DFT results

GFN1-xTB (tight binding) gives NbW3Se8 (Pmm2, No. 25) (ε_[100] = +2.4%, uniaxial) a mean atomic volume of 18.8 Å³/atom.

DFT-PBEsol gives Ti3Cr2N5 (C2/m, No. 12) a density of states within about 0.2 eV of the Fermi energy of 0.393 states/eV per atom, a spin polarization around the Fermi energy of -11.60 % and a maximum spin magnetic moment on a single atom of 1.820 μ_B.

DFT-r2SCAN gives PbSi5Ge6 (Cm) a mass density of 4.774 g cm⁻³, an average nearest-neighbor distance ⟨d_NN⟩ of 2.417 angstrom, an a-axis length of 17.49 angstrom, a b-axis length of 3.998 angstrom, a unit-cell edge length c of 8.006 angstrom and a lattice angle β of the conventional cell of 103.3 °.

EAM (force field) predicts that hcp Al (P63/mmc) (+0.5% biaxial strain in the (0001) plane) (remark: without LO-TO splitting) has a highest-frequency Γ mode without LO–TO splitting of 297 1/cm.

PET-MAD-S 1.6 (machine-learned potential) gives GeHf2N4 (Pm) a softest optical mode frequency at q = 0 (negative if unstable) of -87.91 1/cm.

GW (G0W0 from PBE) predicts that ZnSe has a computed energy band gap of 2.11 eV. In the lab, it shows a band gap of 2.7 eV (zincblende, 298 K).

DFT-r2SCAN gives A15 Ti3Ir (Pm-3n) (-3% biaxial strain in the (111) plane) a density of states within about 0.2 eV of the Fermi energy of 1.136 states/eV per atom, an energy relative to the unstrained structure of 12.45 meV per atom and a mean in-plane normal stress in the tension-positive convention of -6.309 GPa.

SevenNet-0 (machine-learned potential) gives Ti5Pt5Ge3Si2 (R3m) a ΔH_f of -0.93 eV atom⁻¹.

DFT (LDA) gives HfSiN2O (Cc) a computed lowest direct bandgap of 3.667 eV.

GFN1-xTB (tight binding) predicts that w-BN (P63mc, No. 186) ((0001) biaxial strain, ε = -0.75%) has an energy relative to the unstrained structure of 2.245 meV per atom and a mean in-plane normal stress in the tension-positive convention of -8.248 GPa.

DFT-PBE predicts that ordered PbS0.5Se0.5 (P21/m, No. 11) (ε_[001] = +1.2%, uniaxial) has a distance from Pb to its farthest first-shell neighbor of 3.125 angstrom and an avg. transverse strain ε_T of -0.394 %.

DFT-r2SCAN predicts that K4AgAuBi2 (C2/m) (+1% biaxial strain in the (100) plane, other dimensions held) has a computed lowest direct bandgap of 1.383 eV.

HSE06+D3(BJ)-ATM predicts that ScZnAlO4 (R3m, No. 160) ((0001) biaxial strain, ε = -3%) has a computed lowest direct bandgap of 5.089 eV.

PBE+D3(BJ) predicts that ordered Cs0.5Rb0.5PbI3 (P4/mmm, No. 123) has a computed lowest direct bandgap of 1.243 eV.

BLYP gives ZrNb2N3 (Immm, No. 71) ((100) biaxial strain, ε = +1.2%) a density of states within about 0.2 eV of the Fermi energy of 0.402 states/eV per atom, an energy relative to the unstrained structure of 5.118 meV per atom and a mean in-plane normal stress in the tension-positive convention of 5.745 GPa.

DFT-PBEsol predicts that CuIn2Sn2 (C2/c, No. 15) ((100) biaxial strain, ε = +1%) has an a-axis length of 6.359 angstrom, a b-axis length of 11.61 angstrom, a unit-cell edge length c of 6.282 angstrom, a mass density of 7.605 g cm⁻³, an average nearest-neighbor distance ⟨d_NN⟩ of 2.728 angstrom and a smallest first-neighbour distance of tin of 2.705 angstrom.